First-principles data

CrPaAsO6 (P-31c) was studied in r2SCAN+U, where its site-resolved magnetic moment (Cr) equals 2.29 μB, its site-resolved magnetic moment (As) equals -0.13 μB and its site-resolved magnetic moment (O) equals -0.06 μB.
monoclinic C2H8CdCl3N (P21/c) was studied in r2SCAN+rVV10, where its number of 2p electrons per carbon atom in filled states equals 3.1, its centre of gravity of the occupied C 2p states with respect to the top of the valence band equals -4.26 eV, its number of 3p electrons per chlorine atom in filled states equals 5.7 and its centre of gravity of the occupied Cl 3p states with respect to the top of the valence band equals -1.04 eV.